At the DD-r2SCAN level, interstitial Zr in diamond cubic Si [Fd-3m] (in its lowest form at each charge) (remark: the spin is unsure) shows a relaxation volume (charge +2, Fermi level at the valence band top) of 18.3 Å³, a relaxation volume (charge +2, Fermi level at the conduction band bottom) of 12.9 Å³, a slope of the formation energy with tensile biaxial strain in the (001) plane (charge +2, Fermi level at the valence band top) of -143 meV/%, a slope of the formation energy with tensile strain under uniaxial stress along [110] (charge +2, Fermi level at the valence band top, minimum over orientations) of -73 meV/% and a slope of the formation energy with tensile strain under uniaxial stress along [110] (charge +2, Fermi level at the valence band top, maximum over orientations) of -61 meV/%.

At the DD-r2SCAN level, F on O's site next to F on O's site in monoclinic HfO2 [P21/c] (in its lowest form at each charge) (remark: not checked against measurements) shows a relaxation volume (charge 0) of -3.4 Å³, a slope of the formation energy with tensile biaxial strain in the (001) plane (charge 0) of 61 meV/% and a slope of the formation energy with tensile strain under uniaxial stress along [100] (charge 0) of 86 meV/%.

At the DFT-PBEsol level, the Ru_i defect in zinc-blende SiC (in the lowest-energy configuration along its migration path) (remark: a rival form or path lies close; not checked against measurements) shows a relaxation volume (charge +2, Fermi level at the valence band top) of 12.8 Å³ and a relaxation volume (charge +2, Fermi level at the conduction band bottom) of 11.5 Å³.

According to DFT-HSE06, interstitial Ge in InGaZnO4 [P2/m] (with its cations ordered, in the lowest form on its migration path) (remark: a rival form or path lies close; not checked against measurements) has a relaxation volume (charge +2, Fermi level at the valence band top) of 29.6 Å³ and a relaxation volume (charge +2, Fermi level at the conduction band bottom) of 37.0 Å³.